{"compound": "W₅Mo₃", "space_group": "R32", "method": "EAM (force field)", "polycrystalline shear modulus in the Voigt-Reuss-Hill approximation [GPa]": 127.3, "VRH-averaged elastic modulus E [GPa]": 331.5, "elastic stiffness c11 [GPa]": 441.6, "elastic stiffness c12 [GPa]": 188.7, "elastic stiffness c13 [GPa]": 209.1, "elastic stiffness c33 [GPa]": 417.6}
{"compound": "ScAlN₂", "space_group": "P3m1", "method": "PBEsol", "average volume per atom [A^3/atom]": 12.2}
{"compound": "MgCN₂", "space_group": "R3̄m", "system": "biaxially strained by +2.4% in the (0001) plane, cell otherwise fixed", "method": "GLLB-SC", "directionally averaged hole effective mass (harmonic mean) [m₀]": 1.295}
{"compound": "fcc Ca", "space_group": "Fm3̄m", "system": "biaxially strained by +2% in the (111) plane, cell otherwise fixed", "method": "PBEsol", "calculated band-gap energy [eV]": 0.00, "experimental value": "unstrained Ca (fcc, Fm-3m): band gap = 0 eV (a metal, no gap)"}